Calculated properties

interstitial B at the coincidence interface of B20 CoSi(001) with O-terminated α-quartz SiO2(0001), most stable interstitial site, one solute atom per 1.54 nm², matched at 8:7 surface cells, rotated by 0°, SiO2 strained by 2.9% and 1.8%; r2SCAN (remark: not checked against measurements; an idealized interface, with no sites tried inside the SiO2; the partner has distorted; the host has moments that may be an artifact; the interface was relaxed in a higher electronic state); segregation energy from an interstitial site in bulk CoSi (negative if bound) -3.30 eV